Simulation summary

Formula, System, Theory, Remark, Result
reaction Ru(PhEt)(chd)* → Ru(cyclo[C(CHCH3)CHCHCHCHCH])(chd)* + H* on Ru(0001) precovered with 5.0 H per nm², "1.59 nm² cell, PhEt: ethylbenzene, chd: 1,3-cyclohexadiene", optB88-vdW//rev-vdW-DF2, the same calculation in rev-vdW-DF2 missed its lab check on clean surfaces' barriers; the search may have missed a lower arrangement of the layer, "activation barrier from the adsorbed reactant 0.41 eV; energy of the transition state less that on the clean surface, both relative to the gas 0.09 eV"
the reaction BBr3* → BBr2* + Br* on Mo(111), -, r2SCAN+rVV10//rev-vdW-DF2, the same calculation in rev-vdW-DF2 missed its lab check; a reactant or product has no intact minimum, activation barrier from the adsorbed reactant 0.01 eV; energy of the transition state relative to the gas-phase reactant -3.38 eV